Simulation summary

r2SCAN+rVV10 run on KFeTeO6 [P312] finished: largest atomic moment = 2.32 μB, magnetisation = 0.00 T, lead of parallel spins over the best other order = -8 meV per magnetic atom
rev-vdW-DF2 run on SbSeI (antimony selenoiodide) [#166] finished: theoretical excess of a free layer's least direct gap over its band gap = 0.34 eV, depth of a free layer's highest filled level below the vacuum's = 5.80 eV, step in the vacuum level across a free layer = 0.02 eV, theoretical excess of a free layer's band gap over the crystal's = 0.50 eV, net moment of a free layer = 0 μB per nm²
DFT-r2SCAN run on VAl2S4 [#156] finished: volume = 20 Å³/atom
DFT-r2SCAN run on K3SbO4 [#121] finished: volume = 20 Å³/atom
DFT-PBE run on NaOH (sodium hydroxide) [#19] finished: shear modulus = 12.5 GPa, Young's modulus = 31 GPa
DFT-r2SCAN run on NiFeSe4 [P21/c] finished: magnetic moment = 0.0 μB/atom
DFT-PBE run on WTaZr [#74] finished: shear modulus = 59 GPa, Young's modulus = 160 GPa
vdW-DF3-opt2 run on TaOCl2 (tantalum oxide dichloride) [#12] finished: formation energy = -2.0 eV/atom [observed: TaOCl2 (phase not stated): formation enthalpy -188 kcal/mol, or -2.038 eV/atom (298 K)]
DFT-r2SCAN run on Gd2Pd4PtHg [Pmmm] finished: bulk modulus = 127 GPa
DFT-HSE06 run on Hg3Te2Br2 [I213] finished: theoretical least direct gap = 2.75 eV [observed: band gap 2.7 eV (cubic)]
DFT-r2SCAN run on W3GdC4 [#160] finished: density = 13.62 g/cm³, energy above competing phases = 249 meV/atom, cohesive energy = 7.30 eV/atom, states at Fermi level = 0.37 per eV per atom
DFT-r2SCAN run on BaAl2O4 (barium monoaluminate) [#148] finished: density = 3.42 g/cm³, energy above competing phases = 191 meV/atom, cohesive energy = 6.08 eV/atom [observed: BaAl2O4 (P63): density 3.99 g/cm³]